Within scalar-relativistic LDA, a free pair of neutral neon and gallium atoms (state: lowest found, energy reference: free atoms) (remark: not checked against measurements) is found to have a two-body interaction energy at 1 Å separation of 47.23 eV, a two-body interaction energy at 1.1 Å separation of 28.49 eV, a two-body interaction energy at 1.2 Å separation of 17.45 eV, a two-body interaction energy at 1.3 Å separation of 10.89 eV, a two-body interaction energy at 1.4 Å separation of 6.929 eV and a two-body interaction energy at 1.5 Å separation of 4.485 eV.